Relaxed structures from a DFT study of an O vacancy holding one H in amorphous In-Si oxide (In:Si = 14:1)

They can include metastable forms and reference structures, such as a clean host or a free molecule. Learned potentials proposed many of the starting structures, and made any amorphous part.

A periodic cell (HIn56O91Si4, charge +1), relaxed in r2SCAN:
152
Lattice="12.6699 0 0 0 12.6699 0 0 0 12.6699" pbc="T T T"
In 10.855 3.777 0.035
O 6.085 9.806 0.02
O 10.799 1.643 0.149
In 1.604 3.803 0.226
In 2.948 7.641 0.21
O 8.673 10.916 0.171
In 5.042 4.514 0.32
O 8.305 7.07 0.626
O 12.482 4.883 0.754
O 3.219 10.045 0.763
O 7.888 1.705 0.904
O 7.002 4.277 0.897
In 7.977 9.064 0.899
O 4.039 6.115 1.203
O 12.439 9.93 1.226
O 4.826 2.691 1.363
In 10.655 11.197 1.422
In 1.476 11.01 1.753
O 12.562 12.541 1.812
O 9.758 4.096 1.867
O 1.696 7.449 1.913
In 12.34 7.973 1.868
In 4.971 9.932 1.892
O 1.557 2.781 2.011
In 8.092 5.485 2.04
In 9.778 1.763 2.199
In 6.655 2.619 2.381
O 9.653 9.529 2.368
O 2.609 0.267 2.623
O 10.939 6.699 2.599
O 6.903 9.612 2.627
O 9.573 12.397 2.668
In 3.409 2.335 2.79
O 4.947 11.707 3.003
In 11.455 4.718 3.145
In 3.162 6.396 3.056
In 0.492 1.312 3.247
O 11.493 2.558 3.232
O 4.478 8.191 3.158
O 7.892 6.891 3.472
O 2.613 10.571 3.525
In 8.37 10.849 3.649
Si 3.487 11.97 3.607
O 6.912 4.298 3.686
O 3.501 4.405 3.718
In 9.673 7.885 3.747
O 8.369 2.002 3.796
O 12.633 9.029 3.796
O 5.225 2.015 3.925
O 0.519 5.528 4.115
In 6.441 8.129 4.237
O 1.9 2.094 4.735
O 0.47 12.351 4.696
In 3.352 9.087 4.798
O 7.294 12.175 4.808
O 10.097 5.16 4.875
In 8.611 3.748 4.965
In 5.21 3.918 4.99
O 8.256 9.125 4.958
In 1.734 4.145 5.066
O 2.674 7.096 5.108
In 0.433 7.466 5.088
In 12.173 10.609 5.109
O 10.03 11.345 5.241
O 3.62 12.466 5.158
In 5.619 0.51 5.338
O 5.314 9.483 5.38
In 8.982 0.583 5.459
O 10.774 8.066 5.478
O 5.714 6.527 5.7
O 1.505 9.487 5.976
O 9.817 2.356 6.12
In 1.648 0.464 6.223
O 6.965 4.234 6.337
O 3.485 4.595 6.343
In 9.554 9.65 6.545
O 5.031 2.207 6.562
In 10.325 6.337 6.646
O 0.553 3.768 6.787
Si 6.715 5.791 6.822
In 3.894 6.626 6.986
O 12.607 6.915 7.009
O 7.562 0.771 7.139
O 8.107 6.566 7.07
O 11.643 10.277 7.171
In 11.456 2.675 7.314
In 5.843 9.761 7.314
O 12.47 0.768 7.415
O 3.609 8.843 7.407
Si 2.236 9.774 7.411
O 2.457 11.372 7.506
H 5.284 11.509 7.483
In 3.37 3.106 7.743
O 7.917 10.233 7.721
O 2.545 1.256 7.961
O 10.938 4.845 7.987
In 6.48 2.339 8.068
O 5.722 5.782 8.107
O 10.009 8.057 8.056
In 0.523 5.289 8.267
In 12.023 8.473 8.471
In 11.74 11.833 8.604
O 2.729 6.222 8.683
O 1.344 9.293 8.681
In 7.582 12.129 8.748
In 3.886 12.362 8.769
In 8.133 7.852 8.949
O 6.144 8.444 8.905
O 7.792 3.589 8.96
O 1.788 3.724 9.23
O 5.714 0.697 9.271
O 10.792 2.556 9.348
O 4.738 3.35 9.304
O 9.713 12.149 9.356
In 9.658 4.318 9.607
O 0.198 6.86 9.666
In 1.244 1.736 9.793
In 2.286 7.896 9.895
O 11.529 9.989 9.915
In 6.513 4.851 9.96
O 8.349 6.032 10.088
O 4.061 10.703 10.066
O 12.373 0.36 10.228
In 3.323 4.858 10.324
O 7.236 10.922 10.39
O 2.971 0.642 10.524
In 10.245 1.113 10.706
In 5.564 9.355 10.685
O 8.787 8.647 10.833
In 9.524 10.564 10.831
In 4.691 1.801 11.08
O 3.949 8.078 11.106
O 8.144 0.902 11.197
O 10.844 5.293 11.193
O 5.109 5.584 11.175
O 6.42 2.895 11.47
O 9.057 3.304 11.583
O 0.602 2.402 11.72
In 0 6.396 11.727
In 9.568 6.923 11.701
O 1.274 8.371 11.697
In 12.562 9.911 11.75
O 1.984 5.708 11.783
In 3.374 11.547 11.837
O 3.445 3.382 11.875
Si 7.829 2.327 12.036
O 11.099 11.547 12.068
In 6.967 11.961 12.204
O 5.077 0.057 12.308
O 1.335 11.565 12.279
In 12.657 0.542 12.458
O 11.364 7.883 12.455

A periodic cell (HIn56O91Si4, charge +1), relaxed in HSE06:
152
Lattice="12.6699 0 0 0 12.6699 0 0 0 12.6699" pbc="T T T"
O 6.078 9.797 0.04
O 10.794 1.666 0.113
In 10.798 3.804 0.053
In 1.594 3.753 0.193
In 2.928 7.46 0.161
O 8.661 10.914 0.169
In 5.051 4.483 0.268
O 8.315 7.121 0.622
O 12.49 4.85 0.652
O 3.246 10.219 0.803
O 7.911 1.759 0.927
O 6.994 4.314 0.887
In 7.96 9.096 0.948
O 4.072 6.063 1.212
O 12.476 9.923 1.263
O 4.833 2.705 1.36
In 10.675 11.179 1.447
In 1.489 11.064 1.721
O 12.569 12.56 1.795
O 9.744 4.155 1.88
O 1.732 7.402 1.904
In 12.392 7.966 1.882
In 4.963 9.993 1.908
O 1.562 2.797 2.007
In 8.065 5.527 2.022
In 9.764 1.757 2.206
In 6.655 2.666 2.366
O 9.644 9.554 2.386
O 2.594 0.289 2.636
O 10.984 6.719 2.629
O 6.89 9.703 2.648
O 9.58 12.394 2.656
In 3.406 2.365 2.762
In 3.221 6.403 3.058
O 4.49 8.226 3.15
O 4.917 11.736 3.115
In 0.48 1.331 3.232
O 11.482 2.573 3.18
In 11.404 4.73 3.205
O 7.878 6.961 3.416
O 2.575 10.581 3.539
Si 3.422 11.982 3.641
O 6.909 4.318 3.673
O 3.498 4.417 3.736
In 9.679 7.901 3.733
In 8.382 10.895 3.684
O 8.355 2.007 3.796
O 12.621 9.003 3.842
O 5.198 2.055 3.897
O 0.482 5.504 4.158
In 6.446 8.183 4.238
O 1.842 2.104 4.739
O 0.442 12.359 4.701
In 3.349 9.09 4.787
O 10.051 5.177 4.881
O 8.26 9.155 4.941
O 7.302 12.212 4.887
In 8.594 3.749 4.95
In 5.221 3.921 4.986
In 1.727 4.14 5.075
O 2.685 7.092 5.093
In 0.437 7.441 5.1
In 12.191 10.605 5.127
In 5.559 0.491 5.204
O 3.551 12.499 5.182
O 10.026 11.36 5.264
O 5.293 9.476 5.41
In 8.997 0.599 5.525
O 10.732 8.052 5.481
O 5.706 6.559 5.678
O 1.539 9.472 5.984
O 9.859 2.384 6.062
In 1.603 0.482 6.226
O 6.965 4.277 6.3
O 3.495 4.551 6.344
O 5.13 2.155 6.545
In 9.563 9.633 6.533
In 10.304 6.344 6.654
O 0.508 3.788 6.776
Si 6.707 5.824 6.79
In 3.88 6.601 6.973
O 12.604 6.924 7.012
O 8.087 6.603 7.066
O 11.647 10.28 7.175
O 7.786 0.777 7.299
In 11.439 2.685 7.324
In 5.819 9.71 7.349
O 12.455 0.771 7.434
O 3.619 8.803 7.433
Si 2.257 9.745 7.423
O 2.477 11.338 7.527
H 5.34 11.465 7.53
In 3.434 3.046 7.721
O 7.924 10.144 7.73
O 2.56 1.233 7.935
O 10.913 4.865 7.991
In 6.537 2.268 8.089
O 5.698 5.8 8.063
O 10.025 8.054 8.054
In 0.518 5.285 8.251
In 12.026 8.468 8.482
In 11.734 11.822 8.623
O 2.72 6.2 8.673
O 1.357 9.249 8.677
In 7.61 12.04 8.752
In 3.896 12.328 8.763
O 7.761 3.624 8.94
In 8.146 7.899 8.945
O 6.147 8.44 8.957
O 1.799 3.683 9.187
O 5.715 0.662 9.252
O 10.735 2.583 9.324
O 4.755 3.326 9.284
O 9.73 12.118 9.413
In 9.624 4.351 9.6
O 0.194 6.829 9.662
In 1.265 1.707 9.78
In 6.491 4.903 9.897
In 2.282 7.861 9.894
O 11.584 9.985 9.93
O 8.319 6.064 10.077
O 4.068 10.701 10.093
O 12.336 0.387 10.211
In 3.304 4.799 10.289
O 7.231 10.889 10.394
O 2.994 0.633 10.491
In 10.216 1.155 10.68
In 5.535 9.342 10.719
O 8.863 8.661 10.794
In 9.57 10.563 10.876
In 4.711 1.786 11.047
O 5.073 5.551 11.131
O 3.924 8.069 11.126
O 8.144 0.904 11.232
O 10.788 5.312 11.197
O 6.412 2.884 11.486
O 9.042 3.309 11.571
O 0.667 2.326 11.705
In 12.65 6.365 11.71
In 9.566 6.954 11.701
O 1.281 8.322 11.704
O 1.985 5.671 11.754
In 12.589 9.873 11.777
In 3.369 11.582 11.83
O 3.448 3.353 11.855
Si 7.825 2.334 12.047
O 11.121 11.49 12.109
O 1.315 11.56 12.235
In 6.965 11.942 12.171
O 5.096 0.065 12.287
In 12.619 0.516 12.426
O 11.393 7.865 12.477

A periodic cell (In56O92Si4), relaxed in r2SCAN:
152
Lattice="12.6699 0 0 0 12.6699 0 0 0 12.6699" pbc="T T T"
In 10.849 3.776 0.029
O 10.779 1.645 0.12
O 8.646 10.943 0.146
In 1.613 3.781 0.245
In 2.948 7.597 0.216
In 5.061 4.456 0.337
O 8.304 7.073 0.632
O 12.486 4.869 0.746
O 3.209 10.05 0.733
O 7.893 1.717 0.947
O 7.014 4.236 0.929
In 7.971 9.08 0.866
O 4.016 6.047 1.206
O 12.436 9.928 1.225
O 4.838 2.658 1.428
In 10.644 11.193 1.41
In 1.476 11.023 1.711
O 12.553 12.546 1.785
O 9.77 4.108 1.869
O 1.702 7.422 1.922
In 12.354 7.973 1.865
In 4.96 9.927 1.861
O 1.585 2.789 2.043
In 8.09 5.47 2.038
In 9.783 1.76 2.189
O 9.64 9.53 2.347
In 6.648 2.548 2.463
O 2.595 0.246 2.603
O 10.953 6.699 2.597
O 6.897 9.607 2.603
O 9.576 12.392 2.662
In 3.425 2.296 2.855
O 4.923 11.663 3.014
In 11.459 4.713 3.144
In 3.172 6.35 3.063
O 4.468 8.164 3.113
In 0.497 1.304 3.23
O 11.506 2.556 3.199
O 7.896 6.86 3.483
O 2.576 10.55 3.496
In 8.352 10.861 3.648
Si 3.461 11.946 3.6
O 6.884 4.265 3.713
In 9.669 7.885 3.725
O 8.4 2.009 3.798
O 3.523 4.369 3.756
O 12.623 9.011 3.794
O 5.229 1.898 4.02
O 0.528 5.51 4.115
In 6.434 8.119 4.199
O 1.893 2.079 4.739
O 0.445 12.356 4.687
In 3.338 9.071 4.758
O 7.319 12.199 4.821
O 10.1 5.168 4.87
O 8.255 9.12 4.928
In 5.219 3.813 5.045
In 8.61 3.758 4.968
In 1.741 4.127 5.079
O 2.676 7.078 5.1
In 0.432 7.45 5.083
In 12.174 10.603 5.097
O 3.543 12.439 5.145
O 10.037 11.334 5.238
O 5.299 9.478 5.314
In 5.573 0.335 5.55
In 8.996 0.6 5.467
O 10.766 8.05 5.465
O 5.719 6.573 5.712
O 1.505 9.474 5.96
O 9.871 2.381 6.07
In 1.637 0.443 6.225
O 6.977 4.256 6.346
O 3.485 4.578 6.362
In 9.57 9.624 6.521
O 5.054 2.196 6.642
In 10.322 6.331 6.65
O 0.55 3.768 6.792
Si 6.716 5.812 6.816
In 3.889 6.611 6.98
O 12.619 6.905 7.004
O 8.107 6.588 7.069
O 7.712 0.857 7.207
O 11.651 10.266 7.16
In 11.454 2.68 7.329
In 5.814 9.657 7.262
O 12.454 0.766 7.413
O 3.613 8.847 7.375
Si 2.234 9.775 7.396
O 5.482 11.705 7.366
O 2.411 11.371 7.519
In 3.388 3.099 7.777
O 7.938 10.053 7.751
O 2.539 1.258 7.953
O 10.941 4.848 7.995
In 6.52 2.337 8.133
O 5.713 5.792 8.095
O 10.04 8.024 8.06
In 0.534 5.284 8.272
In 12.035 8.468 8.464
In 11.705 11.833 8.594
In 7.408 12.039 8.609
O 2.732 6.215 8.689
O 1.357 9.26 8.665
In 3.945 12.37 8.714
In 8.135 7.931 8.926
O 6.101 8.409 8.915
O 7.782 3.652 8.985
O 1.782 3.717 9.248
O 4.729 3.408 9.338
O 9.675 12.142 9.327
O 5.725 0.791 9.389
O 10.762 2.579 9.354
In 9.648 4.353 9.616
O 0.201 6.851 9.67
In 1.25 1.714 9.787
In 2.276 7.881 9.905
O 11.527 9.986 9.9
In 6.498 4.919 9.96
O 4.06 10.703 10.033
O 8.346 6.085 10.076
O 12.336 0.376 10.212
In 3.327 4.849 10.348
O 7.204 10.931 10.349
O 2.973 0.633 10.502
In 10.183 1.116 10.667
In 5.543 9.356 10.673
O 8.778 8.677 10.844
In 9.494 10.597 10.799
In 4.692 1.79 11.082
O 3.933 8.075 11.117
O 8.129 0.948 11.245
O 10.837 5.306 11.197
O 5.104 5.595 11.218
O 6.393 2.917 11.524
O 9.029 3.353 11.612
O 0.622 2.385 11.724
In 12.666 6.386 11.731
In 9.557 6.941 11.693
O 1.263 8.353 11.711
In 12.539 9.889 11.743
O 1.98 5.697 11.79
In 3.354 11.545 11.793
O 3.453 3.366 11.906
Si 7.812 2.372 12.092
O 11.086 11.526 12.059
O 1.311 11.554 12.238
In 6.948 11.987 12.151
O 5.05 0.043 12.329
In 12.62 0.53 12.423
O 11.359 7.882 12.452
O 6.077 9.794 12.668

A periodic cell (HIn56O91Si4, charge -1), relaxed in r2SCAN:
152
Lattice="12.6699 0 0 0 12.6699 0 0 0 12.6699" pbc="T T T"
O 10.69 1.583 0.061
O 6.116 10.072 0.054
In 5.063 4.411 0.239
In 3.077 7.434 0.2
In 1.582 3.792 0.277
O 8.73 11.031 0.316
O 8.31 7.067 0.64
O 7.164 3.997 0.701
O 7.747 1.554 0.846
O 12.476 4.871 0.838
In 7.949 9.116 0.798
O 3.244 10.303 0.887
O 4.175 5.981 1.311
O 12.482 9.896 1.294
O 4.794 2.693 1.409
In 10.691 11.176 1.487
O 9.823 4.082 1.743
In 1.458 11.07 1.788
O 12.52 12.572 1.776
In 8.087 5.373 1.931
O 1.811 7.38 1.901
In 12.459 7.913 1.873
In 4.977 10.008 1.928
In 9.774 1.826 1.997
O 1.542 2.761 2.041
In 6.607 2.454 2.404
O 9.633 9.517 2.369
O 2.597 0.238 2.607
O 11.016 6.678 2.596
O 6.894 9.568 2.61
O 9.707 12.493 2.77
In 3.376 2.345 2.871
In 11.541 4.68 3.047
In 3.215 6.324 3.118
In 0.45 1.31 3.231
O 4.463 8.192 3.153
O 11.417 2.508 3.263
O 4.921 11.708 3.259
O 7.892 6.781 3.408
O 6.882 4.24 3.508
O 8.432 2.07 3.615
O 2.572 10.548 3.6
In 9.665 7.809 3.678
In 8.355 10.739 3.682
Si 3.379 11.976 3.706
O 3.545 4.355 3.843
O 0.052 8.902 3.804
O 5.199 1.905 3.941
O 0.613 5.435 4.112
In 6.439 8.056 4.191
O 1.814 2.108 4.718
O 0.389 12.346 4.668
O 10.152 5.111 4.822
In 3.385 9.044 4.841
O 7.6 12.297 4.798
In 9.481 0.533 4.859
In 8.645 3.737 4.859
O 8.257 9.029 4.933
In 5.324 3.87 4.998
In 0.444 7.341 5.093
In 12.28 10.503 5.108
O 10.175 11.151 5.102
In 5.637 0.29 5.244
O 2.71 7.034 5.189
O 3.397 12.583 5.193
In 1.763 4.101 5.261
O 10.764 8.013 5.423
O 5.365 9.44 5.382
O 5.663 6.542 5.619
O 1.493 9.471 5.958
O 9.628 2.183 6.107
In 1.531 0.532 6.234
O 7.125 4.423 6.15
O 5.619 2.236 6.487
O 3.535 4.401 6.496
In 9.619 9.563 6.512
In 10.263 6.337 6.611
H 5.57 11.887 6.61
Si 6.748 5.896 6.713
O 0.357 3.736 6.791
O 8.08 6.748 7.005
O 12.564 6.846 6.992
In 3.855 6.484 7.067
O 11.673 10.234 7.183
O 12.298 0.72 7.317
In 11.298 2.621 7.279
In 5.83 9.657 7.34
O 3.602 8.968 7.394
Si 2.182 9.812 7.393
O 2.314 11.424 7.519
In 3.979 2.709 7.734
O 8.002 10.045 7.733
O 2.401 1.407 7.948
O 10.732 4.797 7.917
O 5.75 5.829 7.993
In 7.045 1.84 8.089
O 10.042 8.017 8.082
In 0.252 5.216 8.315
In 12.055 8.438 8.51
In 11.767 11.802 8.633
O 1.341 9.264 8.659
O 5.548 11.138 8.729
In 7.616 11.939 8.652
O 7.68 3.623 8.852
O 2.842 6.562 8.873
In 3.741 12.254 8.851
O 5.103 1.204 8.988
In 8.15 7.918 9
O 6.148 8.415 9.041
O 10.666 2.596 9.31
O 4.508 3.708 9.401
O 9.784 12.106 9.392
O 1.426 3.953 9.5
In 9.519 4.358 9.607
O 12.616 6.782 9.641
In 1.174 1.908 9.793
In 6.337 4.869 9.847
In 2.768 8.424 9.954
O 11.592 9.977 9.953
O 8.285 6.056 10.099
O 12.337 0.465 10.185
O 3.55 10.526 10.222
In 3.157 4.994 10.315
O 7.474 11.023 10.538
O 2.797 0.676 10.557
In 10.057 1.168 10.627
In 5.63 9.732 10.617
In 4.552 1.9 10.943
In 9.603 10.584 10.916
O 8.841 8.664 10.961
O 8.021 1.147 11.155
O 10.867 5.295 11.174
O 5.051 5.632 11.229
O 6.286 2.988 11.377
O 4.254 8.223 11.38
O 9.03 3.404 11.599
In 0.074 6.438 11.649
O 1.422 8.354 11.626
In 9.606 6.892 11.725
O 0.386 2.498 11.803
In 12.635 9.841 11.788
O 3.35 3.387 11.888
In 3.313 11.679 11.938
O 1.998 5.718 11.961
O 5.099 0.115 12.053
Si 7.691 2.601 12.14
O 11.157 11.458 12.124
O 1.27 11.569 12.297
In 7.09 12.201 12.276
In 12.574 0.508 12.368
O 11.456 7.871 12.479
In 10.997 3.716 12.558

A periodic cell (HIn56O91Si4, charge -1), relaxed in HSE06:
152
Lattice="12.6699 0 0 0 12.6699 0 0 0 12.6699" pbc="T T T"
O 10.71 1.636 0.04
O 6.12 10.05 0.061
In 5.051 4.394 0.229
In 3.073 7.355 0.18
In 1.568 3.745 0.261
O 8.72 11.018 0.304
O 8.325 7.1 0.627
O 7.14 4.027 0.7
O 12.464 4.833 0.789
In 7.939 9.129 0.837
O 7.764 1.59 0.865
O 3.269 10.399 0.909
O 4.186 5.965 1.318
O 12.502 9.903 1.317
O 4.802 2.704 1.43
In 10.701 11.17 1.496
O 9.794 4.122 1.763
In 1.47 11.107 1.769
O 12.544 12.588 1.759
In 8.054 5.397 1.917
O 1.83 7.351 1.899
In 12.497 7.927 1.897
In 4.977 10.03 1.938
In 9.784 1.831 1.989
O 1.57 2.785 2.057
In 6.616 2.48 2.404
O 9.631 9.531 2.382
O 2.594 0.26 2.63
O 11.056 6.696 2.61
O 6.886 9.598 2.625
O 9.748 12.509 2.759
In 3.389 2.362 2.88
In 11.523 4.693 3.068
In 3.251 6.333 3.125
In 0.462 1.326 3.218
O 11.439 2.534 3.205
O 4.473 8.212 3.16
O 4.903 11.713 3.286
O 7.881 6.824 3.362
O 6.892 4.245 3.518
O 8.45 2.083 3.602
O 2.561 10.556 3.601
In 9.67 7.802 3.669
In 8.367 10.729 3.701
Si 3.36 11.984 3.722
O 0.049 8.893 3.845
O 5.213 1.913 3.942
O 3.562 4.367 3.868
O 0.589 5.424 4.15
In 6.44 8.077 4.2
O 1.793 2.117 4.728
O 7.603 12.31 4.743
O 0.38 12.358 4.671
In 9.475 0.528 4.837
O 10.128 5.115 4.817
In 3.386 9.057 4.842
In 8.644 3.731 4.856
O 8.262 9.022 4.929
In 5.331 3.863 5.001
In 0.451 7.33 5.11
In 12.294 10.514 5.123
O 10.178 11.15 5.103
In 5.638 0.287 5.215
O 2.718 7.05 5.18
O 3.381 12.588 5.206
In 1.745 4.095 5.277
O 10.74 7.991 5.419
O 5.359 9.442 5.402
O 5.671 6.563 5.621
O 1.517 9.487 5.969
O 9.665 2.175 6.064
O 7.124 4.436 6.138
In 1.52 0.537 6.235
O 5.6 2.264 6.495
O 3.494 4.411 6.511
In 9.629 9.552 6.504
In 10.258 6.334 6.61
H 5.605 11.97 6.626
Si 6.744 5.902 6.707
O 0.315 3.738 6.793
O 8.078 6.741 7.013
O 12.564 6.844 7.001
In 3.842 6.477 7.071
O 11.673 10.232 7.184
O 12.291 0.7 7.32
In 11.292 2.593 7.285
O 3.612 8.953 7.405
In 5.84 9.63 7.351
Si 2.202 9.805 7.407
O 2.335 11.414 7.543
In 3.961 2.711 7.727
O 8.008 10.053 7.702
O 2.383 1.422 7.937
O 10.704 4.808 7.925
O 5.74 5.831 7.979
In 7.008 1.828 8.103
O 10.05 8.021 8.067
In 0.207 5.199 8.322
In 12.059 8.434 8.521
In 11.754 11.794 8.639
In 7.617 11.924 8.641
O 1.355 9.243 8.662
O 5.559 11.134 8.688
In 3.769 12.233 8.843
O 7.642 3.611 8.865
O 2.872 6.564 8.893
O 5.085 1.204 8.983
In 8.17 7.905 8.99
O 6.181 8.423 9.054
O 10.607 2.597 9.285
O 4.493 3.699 9.392
O 9.783 12.098 9.416
O 1.401 3.939 9.49
In 9.48 4.36 9.596
O 12.602 6.767 9.644
In 1.198 1.882 9.794
In 6.311 4.875 9.833
In 2.772 8.413 9.968
O 11.617 9.978 9.962
O 8.266 6.056 10.092
O 12.313 0.472 10.167
O 3.598 10.506 10.226
In 3.134 4.965 10.303
O 2.821 0.642 10.527
O 7.464 11.008 10.527
In 10.059 1.178 10.62
In 5.636 9.703 10.631
In 4.552 1.887 10.937
O 8.894 8.664 10.899
In 9.606 10.585 10.922
O 8.04 1.138 11.188
O 10.829 5.31 11.175
O 5.026 5.604 11.22
O 6.276 2.963 11.394
O 4.239 8.217 11.404
O 8.999 3.419 11.596
In 0.065 6.419 11.648
O 1.427 8.332 11.629
In 9.609 6.919 11.715
O 0.496 2.399 11.786
In 12.639 9.816 11.803
O 3.356 3.367 11.886
In 3.314 11.676 11.914
O 5.108 0.105 12.04
O 1.98 5.679 11.952
Si 7.684 2.593 12.144
O 11.155 11.437 12.145
In 7.086 12.181 12.247
In 12.567 0.483 12.347
O 1.268 11.546 12.271
O 11.482 7.861 12.494
In 10.906 3.772 12.59

A periodic cell (HIn56O91Si4, charge +1), relaxed in r2SCAN:
152
Lattice="12.6699 0 0 0 12.6699 0 0 0 12.6699" pbc="T T T"
In 10.762 3.794 0.012
O 6.107 9.753 0.039
O 10.799 1.665 0.126
In 2.928 7.687 0.218
O 8.727 10.793 0.16
In 1.53 3.884 0.25
In 5.009 4.626 0.313
O 8.264 7.023 0.513
O 12.398 4.896 0.762
O 3.199 9.987 0.843
O 7.852 1.651 0.864
O 6.918 4.246 0.88
In 7.972 8.986 0.995
O 4.771 2.589 1.245
O 4.064 6.197 1.215
O 12.401 9.914 1.187
In 10.623 11.16 1.388
In 12.303 7.965 1.84
In 1.413 10.974 1.8
O 12.529 12.528 1.82
O 9.692 4.079 1.852
O 1.655 7.406 1.888
In 4.986 9.984 1.924
O 1.533 2.78 1.986
In 8.063 5.483 1.969
In 9.759 1.738 2.168
In 6.655 2.613 2.328
O 9.667 9.49 2.387
O 10.898 6.683 2.529
O 2.585 0.258 2.587
O 9.548 12.377 2.623
O 6.905 9.713 2.663
In 3.365 2.349 2.79
In 11.454 4.723 3.08
In 3.167 6.443 3.061
In 0.456 1.321 3.238
O 11.468 2.57 3.175
O 4.478 8.243 3.173
O 4.906 11.732 3.155
O 7.821 7.009 3.267
O 6.928 4.301 3.636
O 2.567 10.561 3.553
Si 3.387 11.977 3.641
O 3.511 4.416 3.657
O 12.66 9.042 3.742
In 8.424 10.852 3.694
O 5.206 2.042 3.817
O 8.345 1.975 3.766
In 9.661 7.815 3.753
O 0.5 5.524 4.099
In 6.445 8.166 4.267
O 1.89 2.118 4.703
O 0.486 12.362 4.664
O 10.053 5.233 4.785
In 3.376 9.099 4.846
In 8.643 3.743 4.889
In 5.224 3.948 4.944
O 8.306 9.091 4.949
O 7.342 12.169 4.912
In 5.564 0.441 5.127
In 1.74 4.17 5.059
O 2.677 7.094 5.092
In 0.434 7.475 5.06
In 12.211 10.609 5.088
O 10.069 11.343 5.225
O 3.508 12.513 5.178
O 10.838 8.03 5.433
In 9.043 0.602 5.489
O 5.328 9.444 5.461
O 5.715 6.427 5.569
O 9.913 2.407 6.007
O 1.462 9.491 5.957
In 1.609 0.502 6.231
O 7.014 4.215 6.314
O 3.506 4.577 6.308
O 5.108 2.166 6.442
In 9.645 9.596 6.513
In 10.366 6.298 6.62
Si 6.752 5.801 6.722
O 0.593 3.728 6.786
O 8.133 6.598 6.918
In 3.934 6.634 6.965
O 12.649 6.878 6.983
O 11.684 10.246 7.157
O 12.425 0.733 7.344
O 7.874 0.834 7.292
In 11.472 2.66 7.327
O 3.539 8.827 7.369
Si 2.177 9.754 7.404
In 5.758 10.049 7.391
O 2.355 11.363 7.538
In 3.449 3.057 7.702
O 8.072 10.076 7.773
H 5.74 0.095 7.88
In 6.579 2.404 7.924
O 2.529 1.249 8.021
O 10.963 4.797 7.955
O 5.782 5.87 8.019
O 10.063 7.958 8.025
In 0.573 5.266 8.242
In 12.037 8.42 8.468
In 11.837 11.796 8.598
O 2.764 6.216 8.662
O 1.327 9.268 8.698
In 7.807 11.994 8.681
O 5.67 0.512 8.762
In 8.101 7.917 8.811
O 6.102 8.5 8.849
In 3.706 12.313 8.896
O 7.822 3.562 8.98
O 4.85 3.457 9.142
O 1.845 3.716 9.219
O 10.818 2.543 9.371
O 9.835 12.095 9.373
In 9.666 4.312 9.58
O 0.222 6.818 9.646
In 6.5 4.87 9.85
In 1.333 1.775 9.878
In 2.317 7.875 9.885
O 11.562 9.957 9.907
O 8.343 6.05 9.964
O 4.029 10.66 10.119
O 12.491 0.346 10.207
In 3.356 4.837 10.276
O 7.24 10.943 10.376
O 3.083 0.678 10.7
In 10.303 1.065 10.701
O 8.767 8.645 10.713
In 5.613 9.316 10.676
In 9.579 10.506 10.825
O 5.131 5.575 11.13
O 3.961 8.08 11.123
O 8.202 0.819 11.178
O 10.818 5.285 11.166
O 6.339 2.671 11.427
O 8.97 3.301 11.569
In 9.532 6.941 11.585
In 12.646 6.412 11.699
O 1.278 8.383 11.671
In 12.581 9.924 11.728
O 0.643 2.395 11.764
O 1.962 5.723 11.762
In 4.535 1.751 11.898
O 3.388 3.494 11.933
In 3.369 11.413 11.91
Si 7.799 2.239 11.97
O 11.111 11.593 12.041
In 7.039 11.88 12.227
O 1.341 11.548 12.324
O 11.33 7.891 12.397
In -0.001 0.542 12.478
O 5.098 12.503 12.538
